Within the tool for HSE06 with many-body dispersion, 2H-molybdenum ditelluride (P63/mmc, hexagonal) (scheme: MBD-FI, parts: layers) is found to have an exfoliation energy in HSE06 without a dispersion term of -0.9 meV/Å².
Within HSE06 without dispersion (on r2SCAN+rVV10's structures), rhombohedral PdSnTe3 (R-3m, rhombohedral) (scheme: MBD-FI, parts: layers) is found to have an exfoliation energy in HSE06 without a dispersion term of 8.6 meV/Å².
Within HSE06 without dispersion (on r2SCAN+D4's structures), rhombohedral MoSiN3H (R3m, rhombohedral) (scheme: MBD-FI, parts: layers) is found to have an exfoliation energy in HSE06 without a dispersion term of 13.5 meV/Å².
Ba2Y2Bi3 (R-3m) (scheme: MBD-FI, parts: layers) was studied in HSE06 without dispersion (on r2SCAN+rVV10's structures), where its exfoliation energy in HSE06 without a dispersion term equals 29.2 meV/Å².